At the PW91 level, CoCuAl (F-43m) (+1.5% biaxial strain in the (111) plane) shows a net magnetic moment μ of 0.29 μB per atom.
At the PBE+U level, Ni2V4O9F3 (Amm2) shows a net magnetic moment μ of 0.39 μB per atom.
At the GGA-PBE level, NbMnSi2 (P2_1) shows a net magnetic moment μ of 0.33 μB per atom.
According to PBE+U, K2NiGe2O6 (C2221) has a net magnetic moment μ of 0.18 μB per atom.
At the GGA-PBEsol level, RuHfSr2O6 (P4/mbm) shows a net magnetic moment μ of 0.19 μB per atom.
As measured, Mn3SnN (perovskite, Pm-3m) at ambient pressure has a saturation moment per atom of 0.396 μB (ferromagnetic, per Mn atom). According to DFT-LDA, Mn3SnN (R-3m) (at 8 GPa) has a net magnetic moment μ of 0.00 μB per atom.
At the GGA-PBE level, MgFeO2 (R-3m) (+2% uniaxial strain along [1-100]) shows a net magnetic moment μ of 1.00 μB per atom.
According to GGA-PBE, NiFe2Mn (Pmmm) (remark: doubtful) has a net magnetic moment μ of 0.60 μB per atom.
According to WC, CuNi4Co3 (P2/m) has a net magnetic moment μ of 0.93 μB per atom.
According to GGA-PBE, PbZnCo4 (P-6m2) has a net magnetic moment μ of 0.88 μB per atom.
According to PBE+U, Mn3Rb2Ge5O14 (P1) has a net magnetic moment μ of 0.21 μB per atom.
According to HSE, ZrTi3CrN5 (I4mm) (ε_biax = -2.4% in the (001) plane, all other strains zero) has a net magnetic moment μ of 0.17 μB per atom.
According to r²SCAN, VTiO4 (Cmmm) (on the lattice of GeTiO4) has a net magnetic moment μ of 0.17 μB per atom.
According to WC, NiPtFe6 (P4/mmm) has a net magnetic moment μ of 2.09 μB per atom.
At the GGA-PBE level, Pd2NiAg (F-43m) (at 10 GPa) shows a net magnetic moment μ of 0.24 μB per atom.
At the r²SCAN level, RuNa2O3 (C2/m) shows a net magnetic moment μ of 0.33 μB per atom.